At the r2SCAN meta-GGA level, Ni at the Σ5 (001) twist grain boundary in fcc Rh (substituting for Rh 1.1 Å from the boundary plane, one solute atom per 0.72 nm²) (remark: this method missed its lab check) shows a solute binding energy relative to a substitutional site in bulk Rh, negative if bound of -0.13 eV.
At the LAK on r2SCAN geometries level, an O atom (bonded to 2 In and 2 Zn; 3.42 Å from the defect) at an O vacancy holding one H (charge +1; as H on metal; the missing O was bonded to 3 In; nearest metals In at 2.0 Å, In at 2.3 Å, In at 2.4 Å, In at 3.1 Å and In at 3.2 Å) in amorphous indium-zinc oxide (2:1 In:Zn) (remark: such values missed their lab check; a learned potential made the glass; the structure isn't a minimum in HSE06) shows a C_Q (e²qQ/h) of ¹⁷O of -1.92 MHz.